Computed values

Within r2SCAN+rVV10 with HSE06 band edges, interstitial Mg in Mg2CdSe3 [Cc] (in the growth that favours it most) (remark: further charges may be stable) is found to have a formation energy at the VBM for charge state +2 of -1.85 eV, a formation energy at the VBM for charge state +1 of 0.84 eV and a formation energy at the VBM for charge state 0 of 3.68 eV.

Within r2SCAN+rVV10 with HSE06 band edges, the point defect Cd_Zn in ZnCd₂MgSe₄ [I4̄] (in the growth limit that most favours this defect) is found to have a formation energy at the VBM for charge state +2 of 0.94 eV and a formation energy at the VBM for charge state 0 of 0.04 eV.